First-principles data

| formula | case | functional | remark | thermochemical threshold at 0 K [eV] |
|---|---|---|---|---|
| the gas-phase dissociative electron attachment e⁻ + tBuI → CH3CICH3 + CH3⁻ | parent molecule: tert-butyl iodide | B2GP-PLYP-D3(BJ)//ωB97X-D3(BJ) | not checked against measurements | 3.65 |
| fragmentation of a free RhCl molecule into the Rh⁻ anion and atomic chlorine upon electron capture | - | r2SCAN-D4//ωB97X-D3(BJ) | not checked against measurements; an atom's spin-orbit lowering may be too small | 2.56 |
| the gas-phase dissociative electron attachment e⁻ + TiCpH → TiCp⁻ + H | - | ωB97M-V//ωB97X-D3(BJ) | not checked against measurements; a ground state's spin is unsure | 2.72 |
| gas-phase ion-pair dissociation e⁻ + NiOBr → NiO⁺ + Br⁻ + e⁻ | - | CCSD(T)//ωB97X-D3(BJ) | not checked against measurements | 8.69 |